interstitial O near the monoclinic HfO2(001)/amorphous SiO2 interface, 0.3 Å into the monoclinic HfO2 from interface 2, bonded to 2 O at charge +2, bonded to 2 Hf + 1 Si at charge -2; TASK (remark: one site in one model; one charge is only metastable; the defect moves or rebonds away from this site; its depth differs with its charge; the same calculation in HSE06 missed its lab check); Fermi level above the monoclinic HfO2 VBM at which charge states +2 and +1 have equal formation energy: -0.61 eV